r2SCAN+D4 gives AlIn3N4 (P-43m) an optical birefringence (extraordinary minus ordinary) of 0.000.
HISS gives ordered Sn$_{0.25}$Ge$_{0.75}$Se$_{0.25}$Te$_{0.75}$ (Pm) (under biaxial strain of -1.5% in the (001) plane, other dimensions fixed) a computed band gap of 0.47 eV.
SG4 predicts that Ba$_{4}$Sb$_{2}$O (I4mm) has a computed E$_{g}$^dir of 0.504 eV.
r²SCAN predicts that rhombohedral nickel carbide (under biaxial strain of +1% in the (10$\bar{1}$0) plane) has a minimum optical phonon frequency ω$_{min}$ at the Γ point (imaginary modes negative) of 131.6 cm^-1.
GGA-PBEsol predicts that BaIrZnIn (R3m) has an atomic volume of 25.2 A^3/atom.
HSEsol predicts that Zr4CN (Cmmm) has an atomic volume of 16.2 A^3/atom.
r²SCAN gives ScTi$_{2}$N$_{2}$ (Immm) an atomic volume of 12.3 A^3/atom.
vdW-DF predicts that ZrVRu$_{2}$ (P4/mmm) has a net spin moment of 0.21 μ_B/atom.
HISS gives AgCuAl$_{2}$Se$_{4}$ (I$\bar{4}$2m) an atomic volume of 23.0 A^3/atom.
HSE gives ordered Cd$_{0.5}$Hg$_{0.5}$Se$_{0.25}$Te$_{0.75}$ (P3m1) an E$_{form}$ of -0.43 eV atom⁻¹.
r²SCAN gives rock-salt hafnium carbide an atomic volume of 12.4 A^3/atom.
HSE predicts that ordered ZrSi$_{0.5}$Ge$_{0.5}$ (Pmn2$_{1}$) has a computed band gap of 0.00 eV.
PET-OMAD-S (machine-learned potential) gives RbNaSc2S4 (P-6m2) an E$_{form}$ of -1.78 eV atom⁻¹.
r²SCAN predicts that MgMo2O4 (Fd-3m) (at 12 GPa) has a DOS within ~0.4 eV of E$_{F}$ of 0.429 states/eV per atom.
HSE predicts that La5Cu (P4/mmm) has an atomic volume of 34.1 A^3/atom.
EAM (force field) predicts that Co$_{7}$Au (Fm$\bar{3}$m) has a bulk modulus B of 173 GPa.
HLE17 gives NaIrTe2 (P-3m1) a computed band gap of 0.77 eV.
PET-MAD-S 1.6 (machine-learned potential) predicts that GePb$_{5}$C$_{2}$ (R3m) has an atomic volume of 25.9 A^3/atom.
evGW0@r2SCAN gives PbCd$_{3}$Se$_{2}$Te$_{2}$ (Amm2) a computed band gap of 1.54 eV.
optB88-vdW gives InAgAs$_{2}$ (P2/m) a DOS within ~0.2 eV of E$_{F}$ of 0.401 states/eV per atom.
vdW-DF-cx gives La$_{6}$MoO$_{12}$ (R$\bar{3}$) (at 8 GPa) a computed band gap of 2.43 eV.
rMS-RPBEl predicts that Ru2ZrN (Cmmm) has a DOS within ~0.2 eV of E$_{F}$ of 0.646 states/eV per atom.
N12 predicts that Ta$_{6}$C$_{5}$ (C2/m) has an E$_{form}$ of -0.74 eV atom⁻¹.
HSE predicts that MgHfIrIn (F-43m) has a minimum optical phonon frequency ω$_{min}$ at the Γ point (imaginary modes negative) of 126.8 cm^-1.